ordered PbSe0.4Te0.6(100) slab in Immm, No. 71, thickness t = 4.4 Å; GGA-PBEsol (remark: doubtful: the cells may differ in a second way, such as a distortion that only some of them made, so their differences needn't come from the stated change); surface energy 0.26 J/m²